Calculated properties

Compound & Symmetry & Case & Theory & Remark & Result \\
\hline
orthorhombic PuCoC$_2$ & Amm2, no. 38 & +2.25% equibiaxial strain in (001) & r2SCAN meta-GGA & doubtful & lowest ω$_{opt}$(Γ) (< 0 if imaginary) 139.8 cm-1 \\
tetragonal MgLi$_2$SiTe$_4$ & I$\bar{4}$2m, no. 121 & - & DFT (PBEsol) & - & lowest ω$_{opt}$(Γ) (< 0 if imaginary) 40.98 cm-1; onset energy of strong light absorption (abs. coeff. 10/μm) 2.212 eV; reflectivity R(λ = 589 nm) 28.10 %; RI at 589 nm 3.214; imaginary refractive index (589 nm) 0.352; RI at 193 nm 1.658 \\
Ba4CdO5 & I4/m & - & MACE-MPA-0 (machine-learned potential) & - & lowest ω$_{opt}$(Γ) (< 0 if imaginary) -128.3 cm-1 \\
tetragonal YbMnIn$_5$ & P4/mmm, no. 123 & - & MACE-MPA-0 (machine-learned potential) & - & lowest ω$_{opt}$(Γ) (< 0 if imaginary) 58.39 cm-1 \\
BaCdPt & P4/nmm & - & SOGGA & - & lowest ω$_{opt}$(Γ) (< 0 if imaginary) 58.90 cm-1 \\
tetragonal Cd$_2$SeTe & P$\bar{4}$m2, no. 115 & ε_[100] = +2%, uniaxial & Stillinger-Weber (force field) & - & lowest ω$_{opt}$(Γ) (< 0 if imaginary) 87.30 cm-1 \\
hexagonal Zr$_4$PbC$_2$Se & P$\bar{6}$m2, no. 187 & - & DFT (PBEsol) & - & lowest ω$_{opt}$(Γ) (< 0 if imaginary) 53.83 cm-1 \\
LaCrH6 & R-3m & - & MACE-MPA-0 (machine-learned potential) & not the ground state & lowest ω$_{opt}$(Γ) (< 0 if imaginary) 116.9 cm-1 \\
monoclinic Cs$_4$MgCdPb$_2$ & C2/m, no. 12 & - & PET-MAD-S 1.6+D3(BJ) (machine-learned potential) & - & lowest ω$_{opt}$(Γ) (< 0 if imaginary) 30.69 cm-1 \\
rhombohedral Sn$_3$PtS$_7$Te & R3m, no. 160 & - & MACE-MPA-0 (machine-learned potential) & - & lowest ω$_{opt}$(Γ) (< 0 if imaginary) 57.45 cm-1 \\
monoclinic C$_8$H$_6$Se$_2$ & P2$_1$/c, no. 14 & at 6 GPa & HSE06+D3(BJ) & - & lowest ω$_{opt}$(Γ) (< 0 if imaginary) 57.78 cm-1 \\
trigonal TaW$_4$MoP$_6$ & P3m1, no. 156 & - & PET-MAD-S 1.6 (machine-learned potential) & - & lowest ω$_{opt}$(Γ) (< 0 if imaginary) -38.64 cm-1 \\